Calculated properties

When the (110) facet of tetragonal Sr2MgWO6 is calculated with the study of adsorption in HSE06 (starting from r2SCAN's structures), the hybrid-DFT (HSE06) adsorption energy for *H is 0.47 eV.
We ran the study of adsorption in HSE06 (starting from r2SCAN's structures) on the (100) facet of HfNb3C4 in Pm-3m (remark: on one of two sides that nearly tie) and found that its hybrid-DFT (HSE06) adsorption energy for *H is 0.096 eV.
We ran the study of adsorption in HSE06 (starting from r2SCAN's structures) on the (110) facet of Ag2BeSiSe4 in I-4 (remark: at this coverage) and found that its hybrid-DFT (HSE06) adsorption energy for *H is 0.59 eV.
We ran the study of adsorption in HSE06 (starting from r2SCAN's structures) on the (01-12) surface of delafossite AgInO2 in R-3m (remark: at this coverage) and found that its hybrid-DFT (HSE06) adsorption energy for *H is -0.17 eV.
When the (110) surface of TiTa3 in Fm-3m is calculated with the study of adsorption in HSE06 (starting from r2SCAN's structures), the hybrid-DFT (HSE06) adsorption energy for *H is -1.18 eV.
We ran the study of adsorption in HSE06 (starting from r2SCAN's structures) on the (100) facet of SrInAlTe4 in P4/nbm (remark: at this coverage) and found that its hybrid-DFT (HSE06) adsorption energy for *H is 1.28 eV.
We ran the study of adsorption in HSE06 (starting from r2SCAN+rVV10's structures) on the (100) surface of CuSbTe in C2/m and found that its hybrid-DFT (HSE06) adsorption energy for *H is 0.58 eV, its hybrid-DFT (HSE06) adsorption energy for *Cl is -0.14 eV and its HSE06 adsorption energy difference ΔE_H* − ΔE_Cl* is 0.73 eV.
We ran the study of adsorption in HSE06 (starting from r2SCAN's structures) on the (001) facet of ScZrGe4 in Amm2 and found that its hybrid-DFT (HSE06) adsorption energy for *H is -0.12 eV, its hybrid-DFT (HSE06) adsorption energy for *S is -1.44 eV and its HSE06 adsorption energy difference ΔE_H* − ΔE_S* is 1.33 eV.
We ran the study of adsorption in HSE06 (starting from r2SCAN+rVV10's structures) on the (010) surface of CdAlSbTe in Pmn21 (slab: large) (remark: at this coverage) and found that its hybrid-DFT (HSE06) adsorption energy for *H is 1.67 eV.
We ran the study of adsorption in HSE06 (starting from r2SCAN's structures) on the (111) facet of Ta4CN in C2/m and found that its hybrid-DFT (HSE06) adsorption energy for *H is -1.13 eV, its hybrid-DFT (HSE06) adsorption energy for *N is -2.49 eV and its HSE06 adsorption energy difference ΔE_H* − ΔE_N* is 1.36 eV.
We ran the study of adsorption in HSE06 (starting from r2SCAN's structures) on the (001) facet of Ca2Ni3Si2 in Pmma and found that its hybrid-DFT (HSE06) adsorption energy for *H is -0.72 eV, its adsorption energy E_ads of CO calculated with the HSE06 hybrid functional is -0.94 eV and its ΔE_ads(H) − ΔE_ads(CO) (HSE06) is 0.22 eV.
When the (010) facet of double perovskite Ca2NiWO6 is calculated with the study of adsorption in HSE06 (starting from r2SCAN's structures), the hybrid-DFT (HSE06) adsorption energy for *H is -0.10 eV.
We ran the study of adsorption in HSE06 (starting from r2SCAN's structures) on the (012) facet of Ni4Ge3Si in P21/m and found that its hybrid-DFT (HSE06) adsorption energy for *H is -0.57 eV, its adsorption energy E_ads of CH3 calculated with the HSE06 hybrid functional is -0.23 eV and its ΔE_ads(H) − ΔE_ads(CH3) (HSE06) is -0.34 eV.
We ran the study of adsorption in HSE06 (starting from r2SCAN's structures) on the (111) surface of double perovskite Ba2MnWO6 in Fm-3m and found that its hybrid-DFT (HSE06) adsorption energy for *H is 0.46 eV.
When the (0001) surface of Ti6GaGe in P-6m2 is calculated with the study of adsorption in HSE06 (starting from r2SCAN's structures) (remark: on one of two sides that nearly tie), the hybrid-DFT (HSE06) adsorption energy for *H is -1.501 eV.
We ran the study of adsorption in HSE06 (starting from r2SCAN's structures) on the (001) facet of CaLaIr4Ga4 in P4/mmm and found that its hybrid-DFT (HSE06) adsorption energy for *H is -0.28 eV, its hybrid-DFT (HSE06) adsorption energy for *S is -1.141 eV and its HSE06 adsorption energy difference ΔE_H* − ΔE_S* is 0.86 eV.
We ran the study of adsorption in HSE06 (starting from r2SCAN's structures) on the (01-12) surface of Hf3Zr5N8 in R-3m (remark: on one of two sides that nearly tie) and found that its hybrid-DFT (HSE06) adsorption energy for *H is -0.39 eV, its hybrid-DFT (HSE06) adsorption energy for *N is 0.53 eV and its HSE06 adsorption energy difference ΔE_H* − ΔE_N* is -0.92 eV.
We ran the study of adsorption in HSE06 (starting from r2SCAN+rVV10's structures) on the (010) facet of TlSbSeS in P-1 (remark: at this coverage) and found that its hybrid-DFT (HSE06) adsorption energy for *H is 1.17 eV.
When the (112) facet of TmNi2Si2 in I4/mmm is calculated with the study of adsorption in HSE06 (starting from r2SCAN's structures), the hybrid-DFT (HSE06) adsorption energy for *H is -0.714 eV.
When the (001) surface of Nb5In2 in I4/mmm is calculated with the study of adsorption in HSE06 (starting from r2SCAN's structures), the hybrid-DFT (HSE06) adsorption energy for *H is -0.79 eV, the hybrid-DFT (HSE06) adsorption energy for *N is -2.42 eV and the HSE06 adsorption energy difference ΔE_H* − ΔE_N* is 1.63 eV.
We ran the study of adsorption in HSE06 (starting from r2SCAN's structures) on the (001) surface of W2B in I4/mcm and found that its hybrid-DFT (HSE06) adsorption energy for *H is -0.94 eV, its hybrid-DFT (HSE06) adsorption energy for *N is -2.32 eV and its HSE06 adsorption energy difference ΔE_H* − ΔE_N* is 1.39 eV.
When the (001) facet of Sc4N3 in C2/m is calculated with the study of adsorption in HSE06 (starting from r2SCAN's structures), the hybrid-DFT (HSE06) adsorption energy for *H is -1.543 eV, the adsorption energy E_ads of CO calculated with the HSE06 hybrid functional is -2.40 eV and the ΔE_ads(H) − ΔE_ads(CO) (HSE06) is 0.86 eV.
When the (012) surface of NiPd3Si4 in P21/m is calculated with the study of adsorption in HSE06 (starting from r2SCAN's structures), the hybrid-DFT (HSE06) adsorption energy for *H is -0.721 eV, the adsorption energy E_ads of CO calculated with the HSE06 hybrid functional is -0.69 eV and the ΔE_ads(H) − ΔE_ads(CO) (HSE06) is -0.03 eV.
When the (001) surface of Hg2SnSe4 in I-4 is calculated with the study of adsorption in HSE06 (starting from r2SCAN+rVV10's structures) (remark: at this coverage), the hybrid-DFT (HSE06) adsorption energy for *H is 0.60 eV.